When V at the (11-21)[1-100] symmetric tilt grain boundary in hcp Ru (most stable site, one solute atom per 0.84 nm²) is calculated with DFT-r2SCAN, the shortest V-Ru distance from the solute is 2.50 Å, the Bader charge of the V solute is 1.17 e, the Hirshfeld magnetic moment of the V solute is 0.00 μB and the Voronoi volume of the V solute is 13.5 Å³.